First-principles data

Calculations on NbVRu4Zn2 (P4/mmm, tetragonal) (under uniaxial strain of +1% in the [110] direction) with optPBE-vdW yield a N(E) within ~0.2 eV of EF of 0.642 states/eV per atom, a strain-induced change in total energy of 1.186 meV atom⁻¹ and an applied uniaxial stress (σ > 0 for tension) of 2.652 GPa.
Calculations on TlNiScF6 (P312, trigonal) with DFT-r2SCAN yield a ΔHf of -3.06 eV per atom.